Formula, Symmetry, Functional, "ε″ (interband, 0.5 eV)", "ε″ (interband, 0.75 eV)", "ε″ (interband, 1 eV)", "ε″ (interband, 1.25 eV)", "ε″ (interband, 1.5 eV)", "ε″ (interband, 2 eV)"
Sr2Rh4Sn3Bi, P-4m2, r2SCAN, 67, 52, 38, 33, 19, 11